DFT results

compound, symmetry, system, method, remark, result, expt.
Cd6SSe5, Cm, "substitutional Te impurity at the Se site (site 4 of 5), site fraction 1/15", DFT (PBE), -, unit-cell edge length a 16.16 Å; b-axis length 4.372 Å; c-axis length 10.41 Å; ⟨d⟩ from the doped site to its 4 NNs 2.824 Å; relative change in volume per atom 1.173 %, -
B2AsSb, R3m, "substitutional P impurity at the As site, site fraction 1/16", DFT (PBEsol), -, unit-cell edge length a 3.540 Å; c-axis length 17.38 Å; ⟨d⟩ from the doped site to its 4 NNs 2.032 Å; relative change in volume per atom -0.463 %, -
ordered Ge0.5Si0.5O2, Cmmm, "neutral interstitial O, +2% equibiaxial strain parallel to (001) ({001} of the underlying tetragonal lattice), 24-atom simulation cell, pure elements as reservoirs", DFT (PBE), doubtful: it includes the strain energy of another functional's geometry, E_f 4.02 eV, -
GeBi2Te4, R3m, "sheet, 1 layer", DFT-LDA, -, theoretical Eg 0.43 eV, bulk GeBi2Te4 (R-3m): band gap = 0.18 eV
B2 ZrRu, -, -, optB86b-vdW, -, density of electronic states g(E) within roughly 0.4 eV on either side of the Fermi level 0.377 states/eV per atom, -
Ge2SnSiO8, P-1, -, rigid-ion Morse (force field), -, B0 270 GPa, -
Hf3InN4, Pm-3m, "substitutional Mn impurity at the In site, site fraction 1/4", SevenNet-0 (machine-learned potential), -, substitution energy -2.26 eV, -
ScGa3O6, R3, -, DFT-LDA, -, cell volume per atom 9.9 Å3/atom, -
ordered CdAs0.5P1.5, C2, "neutral interstitial Cd, 24-atom simulation cell, with respect to the elemental phases", DFT (PBEsol), -, E_f 1.26 eV, -
BaMg2Sb2, P4/nmm, -, PET-OMat-S (machine-learned potential), -, formation energy -0.61 eV atom⁻¹, -
Na2NBr, P-6m2, "C substituting for N, 1 in 8", revTPSS, -, density of electronic states g(E) within roughly 0.4 eV on either side of the Fermi level 0.266 states/eV per atom, -
CuTe2Cl, P21/c, "sheet, 2 layers", DFT-LDA, doubtful, reciprocal of the direction-averaged inverse hole effective mass 1.442 m_e, -
Ba2IrO4, I4/mmm, -, DFT (r2SCAN), -, cell volume per atom 15.3 Å3/atom, -
GeC2Si3N8, Pm, -, DFT (PBEsol), -, electron effective mass m* 0.50 m_e, -
Cd2V2O7, C2/m, -, hybrid DFT (HSE06), -, theoretical Eg 3.89 eV, -
(11-20) RuCoNiGe6 surface, P3m1, slab thickness = 4.1 Å, DFT (PBE), -, work function φ 4.46 eV, -